Simulation summary

[r2SCAN] HgZn7S7Te (space group Pm), silver dopant on a zinc site (Ag_Zn) (site 7 of 7), 1 in every 14 substituted (remark: doubtful): theoretical largest energy gap near the Fermi level = 0.433 eV
[HSE12s] NbTi3O8 (space group Pmm2), Cl substituting for O (site 2 of 6), 1 in 16: N(E) within ~0.4 eV of EF = 0.190 states/eV per atom
[r2SCAN] CaIr2GaSi, (100) film, ca. 8 Å thick, in the ordered crystal's own setting, outermost Ca sites occupied by Sr: WF = 3.79 eV
[GAM] CuMnBr6 (space group C2/m), neutral interstitial bromine (Br_i), vs. pure elements, 24 atoms/cell (remark: doubtful: it includes the strain energy of another functional's geometry): ΔEf = 1.07 eV
[HSE06] TiTa2W5 (space group I4/mmm), neutral W vacancy (next to 8 W), 32-atom cell, from the pure elements (remark: doubtful: it includes the strain energy of another functional's geometry): ΔEf = 5.47 eV
[r2SCAN] Sr4As2Te (space group I41/amd): cell length a = 9.382 Å, lattice constant c = 13.24 Å
[r²SCAN+D3(BJ)-ATM] In6PAs3Sb2 (space group P-4m2), neutral P interstitial, 24-atom cell, from the pure elements: ΔEf = 2.28 eV
[vdW-DF-C09] CaSeO3 (space group P21/c), H substituting for O (site 2 of 3), 1 in 24 (remark: doubtful: it includes the strain energy of another functional's geometry): ΔE_sub = 3.88 eV
[PBEsol] Pb4SnSSe4 (space group R3m), (11-20)-oriented surface, 8.5 Å thick film: ionization potential (IP) = 4.54 eV
[PET-MAD-S 1.6 (machine-learned potential)] Mo3S4 (space group R-3), F substituting for S (4-fold site), 1 in 16: ΔE_sub = -1.06 eV
[HSE06] Hf3ZrS2Se6, neutral selenium vacancy (V_Se) (site 6 of 6) in a sheet, 36-site supercell: electron affinity = 4.63 eV
[PBEsol+DMFT] Ti2Cr2GaS8 (space group Imm2), phosphorus dopant on a sulfur site (P_S) (next to 2 Cr, 1 Ga and 1 Ti), 1 in every 16 substituted: largest long-lived d-shell local moment in the paramagnetic state = 3.019 μ_B, largest equal-time local magnetic moment of any d shell = 3.270 μ_B
[r2SCAN] Hf4NiGe4 (space group C2/m), W substituting for Hf (14-fold site), 1 in 12: cell length a = 9.806 Å, unit-cell parameter b = 3.745 Å, lattice constant c = 8.822 Å, average bond length at the dopant site (14 nearest neighbors) = 3.004 Å, volume change per atom = -1.352 %
[r²SCAN+rVV10] SrFeN2 (space group P21/c): N(E) within ~0.4 eV of EF = 0.561 states/eV per atom
[MS1] VIr2Co (space group P4/mmm), Ti substituting for V, 1 in 8 (remark: doubtful: it includes the strain energy of another functional's geometry): ΔE_sub = -0.84 eV
[optPBE-vdW] AlB2-type niobium diboride (space group P6/mmm), copper dopant on a niobium site (Cu_Nb), 1 in every 8 substituted: ΔE_sub = 2.87 eV